First-principles data

r2SCAN on r2SCAN+rVV10 geometries predicts that a free-standing (001) film of 6 cation layers cut from brookite (Pbca) TiO2 (indexed on a 9.2 × 5.4 × 5.1 Å cell, with 1 H2O taken up on each face per 50 Å² cell) (remark: the same calculation in r2SCAN+rVV10 missed its lab check) has a surface energy (mean of both faces, relative to the crystal and free H2O at 0 K) of 0.73 J/m2 and an energy change from the bare film (per H2O taken up, negative if favorable) of -1.296 eV.